| Compound | Symmetry | Theory | Energy spacing of the two uppermost valence bands [eV] |
|---|---|---|---|
| Sc2I2Br | No. 12 | r2SCAN+rVV10 | 0.15 |